Computed values

formula; space group; system; theory; remark; theoretical band gap at the surface [eV]
(101̄1)-oriented hexagonal plutonium trihydride surface; #194; H-terminated, with 2 H beneath; DFT (r2SCAN); -; 0.17
Tb3WO6(BO3); P63; (10-10) surface, ending in O over O and O; DFT (r2SCAN); 4f levels left out; 3.47